At the r2SCAN level, rhombohedral NiPt3 (space group R-3m, #166) shows a formation energy per atom of -0.05 eV per atom.

At the r2SCAN+U level, orthorhombic Ti4W6O25 (space group Cmcm, #63) shows a formation energy per atom of -2.51 eV per atom.

At the r2SCAN+rVV10 level, monoclinic LiAl5Sb4Te2 (space group C2, #5) shows a formation energy per atom of -0.40 eV per atom.

At the r2SCAN level, orthorhombic Mg5Sc2O8 (space group Immm, #71) shows a formation energy per atom of -3.14 eV per atom.